First-principles data

At the HSE06//r²SCAN+rVV10 level, AlN(10-10), with one OH on each top Al and one H on each top N, after adsorbing 6.5 HCl per nm² (0.93 nm² cell) (remark: a rebuilt layer, which a real surface needn't reach; the starting surface has a lower form) shows a highest occupied level of the slab's upper half (relative to vacuum) of -6.21 eV and a lowest unoccupied level of the slab's upper half (relative to vacuum) of -1.03 eV.
According to r²SCAN+rVV10, a slab of GaN(0001) passivated with NH2 on ¾ of its uppermost Ga atoms and NH3 on the remaining ¼, after one-for-one replacement of NH2 by Cl to a coverage of 5.7 Cl/nm² (1.05 nm² cell) (remark: the polar slab has an unscreened field) has a highest occupied level of the slab's upper half (relative to vacuum) of -5.97 eV and a lowest unoccupied level of the slab's upper half (relative to vacuum) of -3.05 eV.
According to r²SCAN+rVV10, mono-H-terminated diamond(111) (one H per top C) (0.88 nm² cell) has a highest occupied level of the slab's upper half (relative to vacuum) of -3.81 eV and a lowest unoccupied level of the slab's upper half (relative to vacuum) of -0.70 eV.
At the HSE06//r²SCAN+rVV10 level, (2×1) Ge(100) with H on every dimer atom, one each, after 6.3 nm⁻² of the H is displaced by Br (1.28 nm² cell) (remark: r2SCAN+rVV10 missed its lab check on level shifts) shows a highest occupied level of the slab's upper half (relative to vacuum) of -6.28 eV and a lowest unoccupied level of the slab's upper half (relative to vacuum) of -4.58 eV.